First-principles data

DFT (PBEsol) gives threefold-coordinated N adjacent to Nb in 2 nm HfO2 on 1.17 nm SiO2 an equivalent SiO₂ thickness of 1.62 nm.